{"formula": "InTi5Te8", "sg": "C2/m", "xc": "HSE06", "calculated VBM–CBM gap [eV]": 0.17}